Calculated properties

Formula, Space group, Case, Method, Remark, Result
YTaN2, Pnma, -, DFT-r2SCAN, -, density of electronic states g(E) within roughly 0.4 eV on either side of the Fermi level 0.184 states/eV per atom
BaPd2S4, P21/m, "Sb_S defect (next to 1 S), 1 in 16", DFT-r2SCAN, -, total spin magnetic moment of the cell 1 Bohr magnetons; max. atomic spin moment ms 0.249 Bohr magnetons
Ta5Fe, P4/mmm, -, DFT-HSE06, -, density of electronic states g(E) within roughly 0.2 eV on either side of the Fermi level 0.704 states/eV per atom; spin polarization around the Fermi energy 5.33 %; max. atomic spin moment ms 2.246 Bohr magnetons
HfTi2Sb, Cmcm, "(001) surface plane, 3.9 Å film", MS-PBEl, -, workfunction 3.85 eV
Zr5Ti3N8, P4/mmm, -, DFT-PBEsol, -, B0 272 GPa
CuIn3, P21/m, "(010) surface plane, 3.9 Å film", DFT-PBEsol, doubtful, density of electronic states g(E) within roughly 0.2 eV on either side of the Fermi level 0.886 states/eV per atom
Na2TlSbI6, R3, "neutral V_I defect (site 2 of 2), 30-atom cell", DFT-r2SCAN, -, average outward movement of the atoms coordinating the defect site -0.003 angstrom; displacement d_max of the most displaced host atom 0.333 angstrom
KFeTi2O6, C2/c, "F substituting for O (site 3 of 3), 1 in 24", DFT-HSE06, not the ground state, computed occupied-unoccupied gap 1.870 eV; total spin magnetic moment of the cell 19 Bohr magnetons; max. atomic spin moment ms 3.958 Bohr magnetons
HfZrBi, I4mm, "(110) surface plane, 10.6 Å film", HSEsol+SOC, -, workfunction 3.85 eV
Co8N, Fm-3m, -, DFT-r2SCAN, doubtful: it includes the strain energy of another functional's geometry, formation enthalpy 0.06 eV/atom
Zr6PdSe2, P-62m, -, DFT-HSE06, -, density of electronic states g(E) within roughly 0.2 eV on either side of the Fermi level 0.393 states/eV per atom
atokite (Pd3Sn), -, "Mo_Pd defect, 1 in 24", MACE-MPA-0+D3(BJ) (machine-learned potential), -, substitution energy E_sub 1.98 eV
beta-cristobalite-type GeO2, I-42d, "(110) surface, 9.0 Å film", DFT-r2SCAN, -, E_surf 1.61 J m⁻²
BaAgBi, P63/mmc, "(11-20) surface, 4.9 Å film", DFT-PBEsol, -, ionization potential (IP) 3.67 eV
Fe5Ni7, C2/m, "(100) surface plane, 15.8 Å film", DFT-r2SCAN, -, workfunction 4.60 eV
Ti2CSi MAX phase, -, "Ga_Si defect, 12.5% Ga", DFT-PBEsol, -, density of electronic states g(E) within roughly 0.4 eV on either side of the Fermi level 0.365 states/eV per atom